Calculated properties

compound & space group & system & theory & remark & dopant segregation energy at the site closest to the fault plane, taken from the side of the polar fault with the lower dopant energy, negative values meaning segregation is favored [eV] & dopant segregation energy at the most favorable site near the fault, taken from the side of the polar fault with the lower dopant energy, negative values meaning segregation is favored [eV] \\
\hline
CdSe & P63mc & Cl on Se's site at the I2 stacking fault on (0001), charge +1 & PBEsol on rescaled r2SCAN geometries (VASP) & not checked against measurements; uncertain by about 0.01 eV from the potential step across the fault & 0.032 & 0.003 \\